Simulation summary

r2SCAN predicts that TiMnRhGe (space group F-43m) (at 600 K) has a frequency ω at which the normalized cumulative κ_L of 100 nm grains reaches 50% of 127 cm-1 and a frequency ω at which the normalized cumulative κ_L of 100 nm grains reaches 90% of 249 cm-1.
r2SCAN gives KAgO (space group I4/mmm) (temp. 300 K) a lattice thermal conductivity along the a axis within a single 100 nm grain of 1.9 W m-1 K-1, a lattice thermal conductivity along the b axis within a single 100 nm grain of 1.9 W m-1 K-1 and a κ_L along c in a single 100 nm grain of 1.7 W m-1 K-1.
r2SCAN gives Cu2HfIn (space group Fm-3m) a critical temperature T_c (Coulomb pseudopotential μ* = 0.10) of 0.00 K and a critical temperature T_c (Coulomb pseudopotential μ* = 0.16) of 0.00 K.
r2SCAN predicts that Hg₂ZnS₃ (space group Cmc2₁) has a static k value of 15.6.
r2SCAN predicts that pyrite-type CdS2 (space group Pa-3) has a wavenumber of the most intense infrared band of 145 cm-1, an intensity of the strongest IR band of 366 km/mol, a total integrated IR intensity of 554 km/mol and a wavenumber of the highest-lying longitudinal polar phonon of 240 cm-1.
r2SCAN predicts that fluor-topaz (Al₂SiO₄F₂) has a √⟨u_a²⟩ of Al at 298 K of 0.056 Å, an rms displacement of Al along the b axis at 298 K of 0.055 Å, an Al c-axis RMS displacement at 298 K of 0.058 Å, a √⟨u_a²⟩ of Si at 298 K of 0.050 Å, an rms displacement of Si along the b axis at 298 K of 0.050 Å and a Si c-axis RMS displacement at 298 K of 0.050 Å.
r2SCAN predicts that BaGa2Ge2O8 (space group C2/c) has a static k value of 8.2. When BaGa2Ge2O8 (P21/a, P21/c) is measured, the static permittivity is 7 (ceramic, at ~13 GHz, 98% dense).
r²SCAN+U predicts that Mg₆ZnCoO₈ (space group P4/mmm) (temp. 600 K) has a cubic anharmonicity of the forces at classical thermal amplitudes as a percentage of the harmonic term of 20 and a % of heat-carrying phonon scattering from 4ph processes of 14.